First-principles data

## hydrogenated amorphous silicon carbide (SiC:H) with 42% H (modelled as Si40C44H60), one H2O molecule, at one cell's bottleneck, centred 1.4 Å from the nearest atom of the undisturbed glass, closest contact H to H 1.45 Å
r2SCAN on r2SCAN+rVV10 geometries results
remark: not checked against measurements; the glass is a bond-switching model
permeation barrier (highest point on the lowest-barrier path through the glass, relative to the free gas): 0.57 eV
overall diffusion barrier along the optimal minimum-energy path (MEP) through the glass, referenced to the lowest-energy site: 0.82 eV

## densified glassy SiO2, one N2 molecule, one amorphous cell, at its Si7O7 ring bottleneck, nearest atom 1.85 Å from the center in the gas-free matrix, minimum penetrant–matrix distance N–O 2.38 Å
r2SCAN+rVV10 results
remark: not checked against measurements; the glass is a bond-switching model
permeation barrier (highest point on the lowest-barrier path through the glass, relative to the free gas): 2.49 eV
overall diffusion barrier along the optimal minimum-energy path (MEP) through the glass, referenced to the lowest-energy site: 2.22 eV
ZPE correction to the permeation barrier: 0.07 eV

## hydrogenated amorphous silicon carbonitride (SiCN:H) with 39% H (modelled as Si36N22C28H54), one CH4 molecule, at one cell's bottleneck, centred 1.97 Å from the nearest atom of the undisturbed glass, closest contact H to H 1.91 Å
r2SCAN on r2SCAN+rVV10 geometries results
remark: not checked against measurements; the glass is a bond-switching model; one of the path's saddles is unconfirmed, so the barrier may be too low
permeation barrier (highest point on the lowest-barrier path through the glass, relative to the free gas): 0.93 eV
overall diffusion barrier along the optimal minimum-energy path (MEP) through the glass, referenced to the lowest-energy site: 0.87 eV

## vitreous Si4O5N2, one CO2 molecule, one amorphous cell, at its Si6N3O3 ring bottleneck, nearest atom 1.77 Å from the center in the gas-free matrix, minimum penetrant–matrix distance C–O 2.40 Å
r2SCAN+rVV10 results
remark: not checked against measurements; a learned potential made the glass; for the intact gas, which may also react with the glass
permeation barrier (highest point on the lowest-barrier path through the glass, relative to the free gas): 1.28 eV
overall diffusion barrier along the optimal minimum-energy path (MEP) through the glass, referenced to the lowest-energy site: 1.80 eV
ZPE correction to the permeation barrier: 0.05 eV

## amorphous silicon oxycarbide with 9% C and no H (modelled as Si42C10O64), one Ne atom, at one cell's bottleneck, in a ring of 9 Si and 9 O atoms, centred 2.44 Å from the nearest atom of the undisturbed glass, closest contact Ne to O 2.49 Å
r2SCAN+rVV10 results
remark: not checked against measurements; the glass is a bond-switching model
permeation barrier (highest point on the lowest-barrier path through the glass, relative to the free gas): 0.04 eV
overall diffusion barrier along the optimal minimum-energy path (MEP) through the glass, referenced to the lowest-energy site: 0.20 eV
ZPE correction to the permeation barrier: 0.02 eV

## a-SiBCN (8 at.% H, Si28B24N54C8H10 supercell), one N2 molecule, at one cell's bottleneck, in a ring of 3 Si, 4 B, 1 C and 6 N atoms, centred 1.4 Å from the nearest atom of the undisturbed glass, closest contact N to H 1.91 Å
rev-vdW-DF2 on r2SCAN+rVV10 geometries results
remark: not checked against measurements; the glass is a bond-switching model; for the intact gas, which may also react with the glass
permeation barrier (highest point on the lowest-barrier path through the glass, relative to the free gas): 2.08 eV
overall diffusion barrier along the optimal minimum-energy path (MEP) through the glass, referenced to the lowest-energy site: 2.47 eV

## organosilicate glass (SiCOH) with 25% of the bridging O atoms replaced by CH2 (Si32C16O48H32 supercell), one CH4 molecule, at the bottleneck in one periodic cell, closest contact 1.97 Å between H of the gas and H of the glass, opening centred 1.63 Å from the nearest atom of the undisturbed structure
r2SCAN on r2SCAN+rVV10 geometries results
remark: not checked against measurements; the glass is a bond-switching model; one of the path's saddles is unconfirmed, so the barrier may be too low
permeation barrier (highest point on the lowest-barrier path through the glass, relative to the free gas): 0.60 eV
overall diffusion barrier along the optimal minimum-energy path (MEP) through the glass, referenced to the lowest-energy site: 0.71 eV

## amorphous SiOCN with 11% H (modelled as Si40O40N18C10H14), one triplet O2 molecule, at one cell's bottleneck, in a ring of 11 Si, 1 C, 3 N and 7 O atoms, centred 2.2 Å from the nearest atom of the undisturbed glass, closest contact O to H 2.36 Å
r2SCAN+rVV10 results
remark: not checked against measurements; the glass is a bond-switching model; the search can miss sites where the gas takes an electron or reacts
permeation barrier (highest point on the lowest-barrier path through the glass, relative to the free gas): -0.01 eV
overall diffusion barrier along the optimal minimum-energy path (MEP) through the glass, referenced to the lowest-energy site: 0.30 eV
ZPE correction to the permeation barrier: 0.03 eV

## amorphous Si36F8O68 representing fluorosilicate glass (SiOF) with 7 at.% F, one H2 molecule, one amorphous cell, at its Si8O8 ring bottleneck, nearest atom 2.4 Å from the center in the gas-free matrix, minimum penetrant–matrix distance H–O 2.51 Å
rev-vdW-DF2 on r2SCAN+rVV10 geometries results
remark: not checked against measurements; the glass is a bond-switching model
permeation barrier (highest point on the lowest-barrier path through the glass, relative to the free gas): 0.13 eV
overall diffusion barrier along the optimal minimum-energy path (MEP) through the glass, referenced to the lowest-energy site: 0.23 eV

## phosphosilicate glass with one P to eight Si (modelled as Si32P4O74), one CH4 molecule, at one cell's bottleneck, in a ring of 7 Si, 2 P and 9 O atoms, centred 1.8 Å from the nearest atom of the undisturbed glass, closest contact H to O 2.02 Å
r2SCAN+rVV10 results
remark: not checked against measurements; the glass is a bond-switching model
permeation barrier (highest point on the lowest-barrier path through the glass, relative to the free gas): 1.63 eV
overall diffusion barrier along the optimal minimum-energy path (MEP) through the glass, referenced to the lowest-energy site: 1.95 eV
ZPE correction to the permeation barrier: 0.16 eV

## OSG (SiCOH) with one methyl group per three Si atoms (modeled as Si30C10O55H30), one Cl2 molecule, at the bottleneck of one cell, in a ring of 13 Si and 13 O atoms, centered 1.66 Å from the nearest atom of the unperturbed glass, shortest contact Cl–H 2.61 Å
rev-vdW-DF2 on r2SCAN+rVV10 geometries results
remark: not checked against measurements; the glass is a bond-switching model; a lower path may be missing
permeation barrier (highest point on the lowest-barrier path through the glass, relative to the free gas): 0.70 eV
overall diffusion barrier along the optimal minimum-energy path (MEP) through the glass, referenced to the lowest-energy site: 1.21 eV

## amorphous C96H54 (a-C:H, [H] = 36 at.%), one Kr atom, one simulation cell's bottleneck, ring of 17 C atoms, centered 1.51 Å from the closest atom of the pristine glass, closest contact Kr···H = 2.21 Å
rev-vdW-DF2 on r2SCAN+rVV10 geometries results
remark: not checked against measurements; the glass is a bond-switching model
permeation barrier (highest point on the lowest-barrier path through the glass, relative to the free gas): 3.14 eV
overall diffusion barrier along the optimal minimum-energy path (MEP) through the glass, referenced to the lowest-energy site: 2.94 eV